First-principles data

* wurtzite gallium nitride, complex formed by a boron-for-gallium substitution and a boron-for-gallium substitution, charge +1, spin 1/2, about C1 symmetry, nucleus: Ga with 4 N at 1.94 to 2.00 Å, 3.26 Å from the atom with the most spin: HSE06 (remark: the isotropic part lacks core polarization) Fermi contact term for ⁶⁹Ga -9.25 MHz, Ga-69 dipolar hyperfine constant A_dip (A∥ = A_iso + 2A_dip) 0.66 MHz